First-principles data

Crystal, Space group, Method, "Band gap shift due to zero-point motion in a fixed cell, with phonons from r2SCAN [meV]", "Band gap renormalization at 300 K (fixed lattice, r2SCAN phonons) [meV]"
AlInZnS₄, "I4̄, No. 82", r2SCAN's harmonic phonons, -162, -330